- HfSiGeO6 (space group P2): MACE-MPA-0 (machine-learned potential) lowest optical phonon at the zone centre (negative if imaginary) -73.76 cm⁻¹
- InB5P6 (space group Cm): PET-OMAD-S (machine-learned potential) lowest optical phonon at the zone centre (negative if imaginary) 79.46 cm⁻¹